Fr4IrO4 (#12)
functional: HSE
remark: not the ground state
theoretical HOMO-LUMO gap: 2.023 eV
largest atomic spin magnetic moment: 1.431 μB

SrRu2O6 (#162)
functional: GGA-PBEsol
theoretical HOMO-LUMO gap: 0.000 eV

zinc orthovanadate (#64), platinum-on-vanadium substitution, 1 of 4 replaced
functional: PBEsol+U
theoretical HOMO-LUMO gap: 0.547 eV

V2SiO5 (I41/amd), Zr substituting for V, 1 in 8
functional: r²SCAN
theoretical HOMO-LUMO gap: 0.000 eV

Ga4Al3As6Sb (R3m), Si substituting for Ga (site 1 of 4), 1 in 12
functional: GGA-PBEsol
remark: doubtful: it relaxed to a cell whose proportions differ from the given one's by over 8%
theoretical HOMO-LUMO gap: 0.000 eV

ordered Mg0.5Cd0.5Te (#25), bismuth-on-tellurium substitution (site 6 of 6), 16.7% Bi doping
functional: HSE
theoretical HOMO-LUMO gap: 0.000 eV

fergusonite LuNbO4 (C2/c), P substituting for O (4-fold site), 12.5% P
functional: r²SCAN
theoretical HOMO-LUMO gap: 0.742 eV

Hf2ZrTiAsS7 (#1), well-separated dopants
functional: LDA
theoretical HOMO-LUMO gap: 0.000 eV

ordered Ga0.5Al0.5As0.5Sb0.5 (#160), magnesium-on-gallium substitution (next to 4 As), 1 of 8 replaced
functional: LDA
theoretical HOMO-LUMO gap: 0.000 eV

AcRhH6 (#166), titanium-on-rhodium substitution, 1 of 4 replaced
functional: HSE
theoretical HOMO-LUMO gap: 1.780 eV
total magnetic moment per cell: 1 μB
largest atomic spin magnetic moment: 0.565 μB

Y4Ge7 (P21), In substituting for Ge (site 2 of 7), 1 in 28
functional: HSE
theoretical HOMO-LUMO gap: 0.000 eV

thortveitite-type yttrium pyrosilicate, cadmium-on-silicon substitution, 1 of 6 replaced
functional: evGW@r²SCAN
theoretical HOMO-LUMO gap: 3.389 eV